Task: estimate the r²SCAN result for SrCaSn2O6 (Fm-3m) (remark: doubtful).
Answer: directionally averaged hole effective mass (harmonic mean) 1.034 m_0